Simulation summary

CoNi2Zn [P4/mmm], (110) surface, 7.1 Å film by PET-OMat-S (machine-learned potential) => specific surface energy 2.01 J/m^2
tetragonal scandium cobalt silicide Sc2CoSi2(100) [P4/mbm], 9.1 Å film by DFT-HSE06 => electron work function 3.50 eV
Sb2STe2 [Pm], sheet, 1 layer by MS-B86bl => calculated smallest direct gap 1.054 eV
L21 ZrPd2In(110), 4.6 Å film by MS-PBEl => electron work function 4.00 eV
monoclinic sodium manganese oxide NaMnO4 [P21/c], neutral vacancy on the oxygen sublattice (V(O)) (site 4 of 4), 24-atom cell by DFT-r2SCAN => mean outward NN displacement Δr around the defect 1.102 Å, maximum displacement of a host atom from its unrelaxed position 1.138 Å
rhombohedral intermetallic Ba2Pd3In [R-3m] by DFT (LDA) => density of electronic states g(E) within roughly 0.4 eV on either side of the Fermi level 0.589 states/eV per atom
cubic CoSeS [P213] by DFT-r2SCAN => density of electronic states g(E) within roughly 0.4 eV on either side of the Fermi level 0.752 states/eV per atom
BaMg2PtAu [Fmm2] by DFT-HSE06 => average volume per atom 24.2 Å³ per atom
orthorhombic potassium lithium oxide KLiO(110) [Cmce], 12.8 Å film by PBEsol+D3(BJ) (remark: doubtful: it includes the strain energy of another functional's geometry) => specific surface energy 0.80 J/m^2
Zr4CuSe4S4 [F-43m], (001) surface, 5.2 Å film by r2SCAN+SOC => electron work function 4.09 eV
As2Se3, sheet by mBEEF => E_vac − E_CBM 4.79 eV
rhombohedral intermetallic RhPt2Sn4(10-11) [R-3m], 7.2 Å film by r2SCAN+SOC => electron work function 4.32 eV
orthorhombic intermetallic Sc2RhGa8 [Cmmm] by DFT (LDA) => density of electronic states g(E) within roughly 0.4 eV on either side of the Fermi level 0.341 states/eV per atom
monoclinic Ga2NAs [Pm], substitutional phosphorus on the nitrogen site (P(N)) (site 3 of 3), 1 in 6 by DFT-PBEsol (remark: doubtful: this method may have relaxed the cell to another structure than the given one) => density of electronic states g(E) within roughly 0.4 eV on either side of the Fermi level 0.116 states/eV per atom
monoclinic PbSnSeTe [P2/m] by DFT-r2SCAN => unit-cell parameter a 7.705 Å, lattice parameter b 4.446 Å, lattice constant c 7.715 Å, density ρ 7.098 g/cc, average nearest-neighbor distance 3.129 Å, average distance from Sn to its 6 nearest neighbors 3.113 Å
cubic Laves phase LaAl2 [Fd-3m], substitutional indium on the aluminum site (In(Al)), 1 in 16 by DFT (LDA) => density of electronic states g(E) within roughly 0.4 eV on either side of the Fermi level 0.640 states/eV per atom
tetragonal gold nickel telluride AuNi5Te8 [I-4m2], substitutional cobalt on the nickel site (Co(Ni)) (4-fold site), 1 in 10 by DFT-HSE06 => substitution energy E_sub 1.18 eV
orthorhombic silver zinc fluoride Ag2ZnF5(110) [Cmcm], 8.0 Å film by DFT-PBEsol => electron work function 6.62 eV
tetragonal gallium tin telluride Ga2SnTe(110) [I-42d], 13.1 Å film by HISS+SOC => E_vac − E_CBM 3.88 eV
tetragonal cobalt palladium phosphide CoPdP(100) [P4/nmm], 8.9 Å film by DFT (LDA) => electron work function 5.18 eV
GaAl3As4 [I-42m] by M06-HF => calculated widest DOS gap near the Fermi level E_F 5.801 eV, calculated energy of the lowest unoccupied state relative to the highest occupied state 5.801 eV [experimental value: Ga0.25Al0.75As (alloy, F-43m): band gap = 2.0 eV (300 K, indirect, Schottky barrier photoresponse)]
Ca2Ir4ZnGa3 [P-4m2], neutral Ir vacancy (site 2 of 3), 40-atom cell, from the pure elements by vdW-DF-cx (remark: doubtful: it includes the strain energy of another functional's geometry) => defect formation enthalpy ΔH_f 1.10 eV
NaCd2GaO4 [I-42m], neutral O interstitial, 40-atom cell by evGW@r2SCAN => calculated widest DOS gap near the Fermi level E_F 2.112 eV, calculated energy of the lowest unoccupied state relative to the highest occupied state 2.112 eV
Li2CuO2 [C2/m], S substituting for O, 1 in 12 by r2SCAN+D4 => net magnetic moment of the simulation cell (spin only) 6 Bohr magnetons, maximum site-projected spin moment 0.643 Bohr magnetons